Computed values

formula & space group & functional & remark & V/N [Å³ per atom] \\
\hline
LiCuCl2 & R-3m & DFT (PBE) & - & 17.1 \\
lithium gold telluride (LiAuTe) & Cmcm & DFT (PBEsol) & doubtful & 22.8 \\